[r²SCAN] ScMnB4 [Cmmm]: maximum local magnetic moment = 1.74 Bohr magnetons, saturation magnetization = 0.00 T, magnitude of the spin polarization at the Fermi level = 0.0 %, energy of the lowest non-ferromagnetic order relative to the ferromagnetic state = -14 meV per magnetic atom
[HSE] CoK2O3 [#63]: maximum local magnetic moment = 2.97 Bohr magnetons, saturation magnetization = 0.00 T, energy of the lowest non-ferromagnetic order relative to the ferromagnetic state = -263 meV per magnetic atom
[r²SCAN] LiBiCuO4 [Imma] (remark: the magnetic order is undecided): maximum local magnetic moment = 0.66 Bohr magnetons, saturation magnetization = 0.00 T, energy of the lowest non-ferromagnetic order relative to the ferromagnetic state = -1 meV per magnetic atom
[r2SCAN+rVV10] CuNb2Se6Zr [#193] (remark: the magnetic order is undecided): maximum local magnetic moment = 0.56 Bohr magnetons, saturation magnetization = 0.14 T, magnitude of the spin polarization at the Fermi level = 32 %, energy of the lowest non-ferromagnetic order relative to the ferromagnetic state = 3 meV per magnetic atom
[r²SCAN] YMn6AlSi5 [P4mm] (remark: the magnetic order is undecided): maximum local magnetic moment = 2.92 Bohr magnetons, saturation magnetization = 0.29 T, magnitude of the spin polarization at the Fermi level = 8 %
[r²SCAN] MnZnGa [P4/nmm]: maximum local magnetic moment = 3.48 Bohr magnetons, saturation magnetization = 0.00 T, magnitude of the spin polarization at the Fermi level = 0.0 %, energy of the lowest non-ferromagnetic order relative to the ferromagnetic state = -26.5 meV per magnetic atom
[r2SCAN+U] F8Fe3 [#38]: maximum local magnetic moment = 4.10 Bohr magnetons, saturation magnetization = 0.00 T, magnitude of the spin polarization at the Fermi level = 0.0 %, energy of the lowest non-ferromagnetic order relative to the ferromagnetic state = -69 meV per magnetic atom
[r²SCAN] LiO2Ti [#141]: maximum local magnetic moment = 0.29 Bohr magnetons, saturation magnetization = 0.00 T, magnitude of the spin polarization at the Fermi level = 0.0 %, energy of the lowest non-ferromagnetic order relative to the ferromagnetic state = -5 meV per magnetic atom
[r²SCAN] FeNa4O3 [#12]: maximum local magnetic moment = 3.07 Bohr magnetons, saturation magnetization = 0.00 T, energy of the lowest non-ferromagnetic order relative to the ferromagnetic state = -24.4 meV per magnetic atom
[r2SCAN+U] LaMn2O6Y [#26]: maximum local magnetic moment = 3.35 Bohr magnetons, saturation magnetization = 0.78 T, energy of the lowest non-ferromagnetic order relative to the ferromagnetic state = 1 meV per magnetic atom
[r²SCAN] Cl2KO2Os [#20]: maximum local magnetic moment = 0.72 Bohr magnetons, saturation magnetization = 0.00 T, magnitude of the spin polarization at the Fermi level = 0.0 %, energy of the lowest non-ferromagnetic order relative to the ferromagnetic state = -35 meV per magnetic atom
[r²SCAN] EuAuP [P63/mmc]: maximum local magnetic moment = 6.84 Bohr magnetons, saturation magnetization = 1.24 T, magnitude of the spin polarization at the Fermi level = 88 %, energy of the lowest non-ferromagnetic order relative to the ferromagnetic state = 12 meV per magnetic atom